Calculations on vacancy-ordered double perovskite cesium zirconium iodide with DFT-LDA yield a ΔHf of -1.63 eV per atom.
Calculations on tetragonal ordered Rb₀.₅Na₀.₅TaO₃ (#123) with DFT (PBEsol) yield a ΔHf of -2.65 eV per atom.
Calculations on trigonal VPbSSe₃ (#156) with PBE+D3(BJ) yield a ΔHf of -0.29 eV per atom.
Calculations on cubic Gd₃AlC (#221) with PET-OMat-S (machine-learned potential) yield a ΔHf of -0.38 eV per atom.
With SCAN, we obtain for monoclinic TiMnPb₂Si₂ (#12) (remark: doubtful: it includes the strain energy of another functional's geometry) a ΔHf of 0.18 eV per atom.
Calculations on Sn4Si3C (Pm) with rev-vdW-DF2 yield a ΔHf of 0.29 eV per atom.
Calculations on Zn2PbGeO6 (R3) with MACE-MPA-0 (machine-learned potential) yield a ΔHf of -1.41 eV per atom.
With r2SCAN+D3(BJ), we obtain for NaCl-type gadolinium mononitride a ΔHf of -1.91 eV per atom. When it is measured, the formation enthalpy is -331 kJ/mol (rock salt).
Calculations on Ca3Cr2O6 (I4/mmm) with PBE+U yield a ΔHf of -2.79 eV per atom.
With DFT-LDA, we obtain for monoclinic In₃V₃N₈ (#6) (remark: doubtful: it includes the strain energy of another functional's geometry) a ΔHf of -0.70 eV per atom.
Calculations on tetragonal Ti₂CoCu (#123) with BLYP (remark: doubtful: it includes the strain energy of another functional's geometry) yield a ΔHf of -0.19 eV per atom.
With DFT (PBE), we obtain for tetragonal ordered PtGe₀.₄Si₀.₆ (#123) (remark: doubtful: it includes the strain energy of another functional's geometry) a ΔHf of -0.21 eV per atom.